Calculated properties

We ran hybrid DFT (HSE06) on a Ga vacancy near the interface of pseudomorphic Al0.5Ga0.5N on GaN(0001) (1.0 Å into the Al0.5Ga0.5N from interface 2, the N face, (000-1), of GaN against Al0.5Ga0.5N, at a site bonded to 4 N) (remark: one site in one model; the defect moves or rebonds away from this site; this method missed its lab check) and found that its thermodynamic charge-state transition energy (+3/0) from the valence band top of GaN is 0.62 eV, its EC − Et (+3/0, GaN) is 2.59 eV, its thermodynamic charge-state transition energy (+3/0) from the valence band top of Al0.5Ga0.5N is 0.98 eV and its EC − Et (+3/0, Al0.5Ga0.5N) is 3.17 eV.
When Si on Ga's site with added H near the interface of Al2O3 on GaN(0001) (0.9 Å from the Al2O3/Ga-face GaN(0001) interface (interface 1), on the GaN side) is calculated with TASK (remark: one site in one model; one charge is only metastable; the passivant doesn't stay bonded at the defect; the same calculation in HSE06 missed its lab check), the thermodynamic charge-state transition energy (+2/+1) from the valence band top of GaN is 3.84 eV.
When the N_O defect near the interface of SiO2 with the polar faces of GaN (2.6 Å deep in a-SiO2 on N-face GaN (000-1), interface 2, 2 Si neighbours) is calculated with TASK (remark: one site in one model; the same calculation in HSE06 missed its lab check), the thermodynamic charge-state transition energy (+1/0) from the valence band top of GaN is 0.36 eV and the thermodynamic charge-state transition energy (0/-1) from the valence band top of GaN is 1.41 eV.
When interstitial H near the interface of Si3N4 on the polar faces of GaN (4.7 Å into the amorphous Si3N4 from interface 2, the N face, (000-1), of GaN against Si3N4, bonded to 1 N at charge +1, bonded to 1 Si at charge -1) is calculated with HISS (remark: one site in one model; the same calculation in HSE06 missed its lab check), the thermodynamic charge-state transition energy (+1/-1) from the valence band top of GaN is 3.54 eV.